{"formula": "CrTiF6", "sg": "C2/m", "xc": "r2SCAN+U", "Curie temperature [K]": 25, "mean field temperature [K]": 47, "Curie Weiss temperature [K]": 31, "magnon bandwidth [meV]": 31, "spin wave stiffness [meV Å²]": 18, "exchange stiffness [pJ/m]": 0.28}
{"formula": "Ti3TaNi2", "sg": "P4/mmm", "xc": "r2SCAN meta-GGA", "permittivity at 633 nm (ε1)": -4.9, "permittivity at 633 nm (ε2)": 16}